r2SCAN shifted to the HSE06 gap gives Sr6N3H2Cl (P-3m1) a long-wavelength refractive index of 2.15, an electronic contribution to the dielectric constant of 4.61, a n(589 nm) of 2.30, a long-wavelength birefringence of 0.040, a 589 nm birefringence of 0.066 and an Abbe number V_d of 8.4. r2SCAN+rVV10 shifted to the HSE06 gap gives TlHoSe2 (No. 166) a long-wavelength refractive index of 2.76, an electronic contribution to the dielectric constant of 7.59, a n(589 nm) of 3.02, a long-wavelength birefringence of 0.107, a 589 nm birefringence of 0.140 and a direct-transition absorption onset at α = 1 × 10⁴ cm⁻¹ of 2.83 eV. r2SCAN+rVV10 gives La8SnBi5 (No. 82) (remark: metallic, and in good metals electrons carry most of the heat) a Pugh's ratio B/G of 1.93, a longitudinal acoustic velocity of 3.37 km/s, a shear-wave speed c_s of 1.87 km/s, a mean sound velocity v_m of 2.08 km/s, a Θ_D of 191 K and a minimum lattice thermal conductivity κ_min of 0.38 W/(m K). r2SCAN+rVV10 predicts that Ca4SiI4 (No. 12) has an E_form of -1.4 eV atom⁻¹.